{"formula": "SrMgIn2", "sg": "Pnma", "xc": "Meep, on r2SCAN+rVV10", "image contrast of the mask's dense lines [%]": 94.5, "mask-induced best-focus difference between two pitches [nm]": 19.1}